Q: What does MACE-MPA-0 (machine-learned potential) give for orthorhombic Zn3Ca2O5 (Immm, orthorhombic) (under 4 GPa pressure)?
A: The cell volume per atom is 11.9 Å^3/atom.

Task: estimate the DFT-PBEsol result for orthorhombic AlGa3In2Sb6 (Pmm2, orthorhombic).
Answer: cell volume per atom 30.7 Å^3/atom

Q: What does DFT-PBE give for triclinic SnHfMg4Si2N8 (P1, triclinic)?
A: The electron effective mass m* is 0.34 m0.

Task: estimate the PET-OMAD-S (machine-learned potential) result for monoclinic TaTiC2 (C2/m, monoclinic).
Answer: cell volume per atom 10.4 Å^3/atom

Task: estimate the DFT (r2SCAN) result for trigonal ZrHf2Se4Te2 (P3m1, trigonal) (+2% equibiaxial strain in (0001)).
Answer: density of states within about 0.2 eV of the Fermi energy 0.188 states/eV per atom

Task: estimate the PBE+D3(BJ) result for hexagonal BiInSr (P63/mmc, hexagonal) (at the lattice parameters of SrAgBi).
Answer: density of states within about 0.2 eV of the Fermi energy 0.585 states/eV per atom

Task: estimate the GFN1-xTB (tight binding) result for SnSi7 (R3m).
Answer: cell volume per atom 23.0 Å^3/atom

Task: estimate the DFT-PBEsol result for orthorhombic ZnCdSiO4 (Imma, orthorhombic).
Answer: cell volume per atom 10.9 Å^3/atom

Task: estimate the DFT-PBEsol result for tetragonal NbHfC2 (P4/mmm, tetragonal).
Answer: D_calc 10.61 g cm⁻³, mean nearest-neighbor separation 2.257 Å, lattice constant a 3.200 Å, lattice parameter c 4.514 Å and ⟨d⟩ from the Hf site to its 6 NNs 2.261 Å

Task: estimate the DFT-PBEsol result for tetragonal VHfN2 (P4/mmm, tetragonal).
Answer: lowest zone-center optical phonon frequency (negative if imaginary) 145.4 cm⁻¹

Q: What does DFT (LDA) give for monoclinic MoWNb2S8 (Cm, monoclinic) (-4.5% [001] uniaxial strain)?
A: The theoretical band gap is 0.00 eV.

Task: estimate the GW (G0W0@PBEsol) result for rhombohedral Tl3SbTe3 (R3m, rhombohedral) (under +6.75% shear between [0001] and [11-20]).
Answer: theoretical band gap 0.41 eV